First-principles data

MACE-MPA-0 (machine-learned potential) gives TaNb₂ (No. 12) an atomic volume of 18.3 Å^3/atom.